Computed values

Calculations on orthorhombic Ca4ZnCu5Sn2 [Amm2] with hybrid DFT (HSE06) yield a near-Fermi-level density of states (DOS, window half-width ≈ 0.4 eV) of 0.351 states/eV per atom.

Calculations on HfNb2TiO8 [P2/m] with WC yield a near-Fermi-level density of states (DOS, window half-width ≈ 0.4 eV) of 0.506 states/eV per atom, a degree of spin polarisation around E_F of 24.14 % and a largest local magnetic moment (spin contribution) of 0.400 Bohr magnetons.